Computed values

[GGA-PBEsol] wurtzite-type ZnO containing 4.17 at.% substitutional selenium on an anion basis, fully relaxed Zn48O46Se2 supercell (remark: not checked against measurements): kt2 (electromechanical coupling) = 6.6 %
[ωB97M-V//ωB97X-D3(BJ) (ωB97X-V for some structures)] the gas-phase silylation Ru(Me-amd)2(CO)2 + SiH4 → Ru(Me-amd)(SiH3)(CO)2 + HMe-amd, HMe-amd: N,N'-dimethylacetamidine, Me-amd: N,N'-dimethylacetamidinate (remark: not checked against measurements): ΔH_rxn at 298 K = 6.2 kJ/mol, Gibbs free energy change for the reaction at 100 °C and 1 bar = -14.0 kJ/mol, Gibbs free energy change for the reaction at 200 °C and 1 bar = -20.7 kJ/mol, Gibbs free energy change for the reaction at 300 °C and 1 bar = -27.7 kJ/mol, Gibbs free energy change for the reaction at 400 °C and 1 bar = -34.8 kJ/mol
[HSE06-D3(BJ)//r²SCAN+rVV10] amorphous Al2O3 surface bearing 7.2 OH groups per nm², full inhibitor layer of benzenethiol (bound by PhSH + OH* → C6H5S* + H2O), surface cell area 1.11 nm², 2.7 molecules nm⁻² (remark: r2SCAN+rVV10 missed its lab check on layers' densities and losses; one patch of a glass that a learned potential made; the full layer is unfavourable at 200 °C and 100 Pa; the slab has a lower form): average ΔE of reaction per molecule = -0.26 eV, reaction energy for returning the most weakly bound molecule to the layer = 0.01 eV
[B2GP-PLYP-D3(BJ)//ωB97X-D3(BJ)] gas-phase dissociative ionization e⁻ + MeOH → CH3⁺ + OH + 2 e⁻, parent molecule: methanol (remark: this method's mean absolute error is over its lab check's limit): reaction threshold energy from thermochemistry at 0 K = 13.57 eV
[HSE06 on r²SCAN+rVV10 geometries] vacuum-separated ZrO2 (001) slab containing 6 cation planes and constructed from the tetragonal structure (space group P42/nmc), Miller indices referred to a 3.6 × 3.6 × 5.2 Å cell, under +1.5% biaxial strain, clean surfaces (remark: not checked against measurements; it may have no barrier to the lower form; only metastable): surface energy γ (mean of both faces, relative to the equally strained crystal) = 1.2 J m⁻², energy with respect to strain-free monoclinic bulk (P21/c) = 457.0 meV per cation, abs. face-to-face vacuum-level offset = 0.00 eV
[ωB97X-D3(BJ)] abstraction reaction BBr3 + SiH3 → BBr2 + SiH3Br in the gas phase: entropy change of the reaction at 298 K and 1 bar = 15.0 J/(mol K), change in zero-point energy on reaction = 5.7 kJ/mol
[ωB97M-V//ωB97X-D3(BJ)] gas-phase dissociation TaCl3(OMe) → TaCl3 + OCH3 (remark: not checked against measurements; a ground state's spin is unsure; spin-contaminated): ΔE_diss(0 K) = 4.39 eV
[PBE0-D3(BJ)/SMD//B3LYP-D4] Hf–O bond cleavage in Hf(OH)2F-OHf(OH)3 (a cluster model of HfO2) by H3PO4 in aqueous solution, 3 extra explicit H2O, [etchant] = 1 M, incoming ligand coordinates to the metal first (remark: this method missed its lab check; the metal has fewer neighbors than in many solids, so may react far more easily than its film; the metal may hold too few waters; ωB97M-V's barriers on metals are below measured ones; forms with a further bridge, which can be much lower, were left out): effective activation Gibbs energy at 25 °C (maximum rise above the lowest preceding minimum, reactants included) = 69.8 kJ/mol, log₁₀(k_TST/s⁻¹) per bond (25 °C, [etchant] = 1 M) = 0.6
[rev-vdW-DF2] stack of α-In2Se3 (fourfold side down), α-In2Se3 (fourfold side up) and α-In2Se3 (fourfold side down) (bottom to top) in AbBcA BaCcB CaAbC stacking, stacking sequence read from the bottom up, capital letters denote anions (remark: not checked against measurements): interlayer distance between the facing atomic planes of layers 1 and 2 from the bottom = 2.923 Å, interlayer distance between the facing atomic planes of layers 2 and 3 from the bottom = 3.027 Å
[ωB97M-V//ωB97X-D3(BJ)] gas-phase ligand-exchange reaction Ti(CH3)Cl3 + AlH3 → TiHCl3 + AlH2(CH3) (remark: not checked against measurements; a lower saddle may exist): H(TS) − ΣH(isolated starting reactants) at 298 K for step 2 of 2 on the singlet path = -37.3 kJ/mol
[r²SCAN] polar orthorhombic (Pca21) ZrO2 with Sr on 3.12% of the cation sites and compensating vacancies on 1.56% of the O sites, stress-free, one quasi-random Zr31SrO63 cell (remark: not checked against measurements): VRH bulk modulus = 196 GPa, VRH shear modulus = 99 GPa
[rev-vdW-DF2] reaction AlCl* + H* → Al* + HCl* on Al-terminated γ-TiAl(110): d(Al–Cl) at the transition state for the bond being cleaved = 2.65 Å, Cl-H separation at the saddle point for the nascent bond = 1.45 Å, absolute value of the transition-state imaginary frequency, frozen slab = 221 1/cm, transition-state net Bader charge of the adsorbate = -0.32 e, ZPE correction to the forward barrier = -0.09 eV
[PBE0-D3(BJ) on r²SCAN+rVV10 geometries] SiO2 in non-crystalline form, one NO molecule, guest in the most stable position of one cell, its centre 3.14 Å from the nearest atom of the empty glass, nearest guest–host pair N–O at 2.99 Å (remark: not checked against measurements; a learned potential made the glass; the search can miss sites where the gas takes an electron or reacts): insertion energy (from the gas phase, negative when bound) = -0.33 eV
[dielectric-dependent range-separated hybrid r²SCAN] substitutional O on the S site in a freestanding pentagonal PdS2 monolayer (remark: a charge is only barely stable): thermodynamically stable charge state with the Fermi level at mid-gap = 0.00 e, largest stable q (signed) = 1 e, lowest stable charge state = -1 e
[RPBE//rev-vdW-DF2] CrB-type ScSi in Cmcm (remark: not checked against measurements): temperature-dependent free energy of formation evaluated at 200 °C in the harmonic approximation = -0.791 eV per atom, temperature-dependent free energy of formation evaluated at 300 °C in the harmonic approximation = -0.788 eV per atom, temperature-dependent free energy of formation evaluated at 400 °C in the harmonic approximation = -0.784 eV per atom
[r²SCAN-D4//ωB97X-D3(BJ)] the gas-phase ion-pair formation e⁻ + CH2FO → HCOF⁺ + H⁻ + e⁻, parent molecule: fluoromethoxy radical (remark: not checked against measurements): reaction threshold energy from thermochemistry at 0 K = 11.98 eV